According to scalar-relativistic ωB97M-V, a pair of neutral Cl and Bi atoms in vacuum (zero of energy at infinitely separated atoms, lowest electronic state obtained) (remark: not checked against measurements; lacks spin-orbit coupling, which matters here) has an interaction energy ΔE<sub>int</sub> at 1.6 Å of 13.96 eV, an interaction energy ΔE<sub>int</sub> at 1.8 Å of 3.746 eV, an interaction energy ΔE<sub>int</sub> at 2 Å of -0.810 eV and an interaction energy ΔE<sub>int</sub> at 2.2 Å of -2.611 eV.
At the scalar-relativistic LDA level, a pair of neutral Li and Br atoms in vacuum (zero of energy at infinitely separated atoms, lowest electronic state obtained) (remark: not checked against measurements) shows an interaction energy ΔE<sub>int</sub> at 0.1 Å of 7367.0 eV, an interaction energy ΔE<sub>int</sub> at 0.125 Å of 5116.6 eV, an interaction energy ΔE<sub>int</sub> at 0.15 Å of 3706.4 eV, an interaction energy ΔE<sub>int</sub> at 0.2 Å of 2115.8 eV, an interaction energy ΔE<sub>int</sub> at 0.25 Å of 1322.3 eV and an interaction energy ΔE<sub>int</sub> at 0.3 Å of 890.8 eV.
According to scalar-relativistic LDA, a pair of neutral Mg and Hf atoms in vacuum (zero of energy at infinitely separated atoms, lowest electronic state obtained) (remark: not checked against measurements) has an interaction energy ΔE<sub>int</sub> at 0.6 Å of 676.8 eV, an interaction energy ΔE<sub>int</sub> at 0.7 Å of 389.6 eV and an interaction energy ΔE<sub>int</sub> at 0.8 Å of 239.9 eV.
According to scalar-relativistic PBE0, a pair of neutral Tc and La atoms in vacuum (zero of energy at infinitely separated atoms, lowest electronic state obtained) (remark: not checked against measurements) has an interaction energy ΔE<sub>int</sub> at 1.4 Å of 32.45 eV, an interaction energy ΔE<sub>int</sub> at 1.5 Å of 17.34 eV, an interaction energy ΔE<sub>int</sub> at 1.6 Å of 7.936 eV, an interaction energy ΔE<sub>int</sub> at 1.8 Å of -1.014 eV and an interaction energy ΔE<sub>int</sub> at 2 Å of -3.648 eV.
At the scalar-relativistic Hartree-Fock level, a pair of neutral Sn and Sb atoms in vacuum (zero of energy at infinitely separated atoms, lowest electronic state obtained) (remark: not checked against measurements) shows an interaction energy ΔE<sub>int</sub> at 2.4 Å of 0.082 eV.
According to scalar-relativistic ωB97M-V, a pair of neutral H and Zr atoms in vacuum (zero of energy at infinitely separated atoms, lowest electronic state obtained) (remark: not checked against measurements) has an interaction energy ΔE<sub>int</sub> at 0.6 Å of 64.62 eV, an interaction energy ΔE<sub>int</sub> at 0.7 Å of 38.35 eV, an interaction energy ΔE<sub>int</sub> at 0.8 Å of 23.15 eV, an interaction energy ΔE<sub>int</sub> at 0.9 Å of 13.96 eV, an interaction energy ΔE<sub>int</sub> at 1 Å of 8.163 eV and an interaction energy ΔE<sub>int</sub> at 1.1 Å of 4.357 eV.
At the scalar-relativistic PBE0 level, a pair of neutral Mg and Ir atoms in vacuum (zero of energy at infinitely separated atoms, lowest electronic state obtained) (remark: not checked against measurements; lacks spin-orbit coupling, which matters here) shows an interaction energy ΔE<sub>int</sub> at 1.5 Å of 11.45 eV, an interaction energy ΔE<sub>int</sub> at 1.6 Å of 7.126 eV, an interaction energy ΔE<sub>int</sub> at 1.8 Å of 1.878 eV, an interaction energy ΔE<sub>int</sub> at 2 Å of -0.329 eV and an interaction energy ΔE<sub>int</sub> at 2.2 Å of -1.102 eV.
According to scalar-relativistic CCSD(T), a pair of neutral Al and Ga atoms in vacuum (zero of energy at infinitely separated atoms, lowest electronic state obtained) (remark: not checked against measurements) has an interaction energy ΔE<sub>int</sub> at 0.5 Å of 795.8 eV, an interaction energy ΔE<sub>int</sub> at 0.6 Å of 469.2 eV, an interaction energy ΔE<sub>int</sub> at 0.7 Å of 276.4 eV, an interaction energy ΔE<sub>int</sub> at 0.8 Å of 162.7 eV, an interaction energy ΔE<sub>int</sub> at 0.9 Å of 99.13 eV and an interaction energy ΔE<sub>int</sub> at 1 Å of 63.23 eV.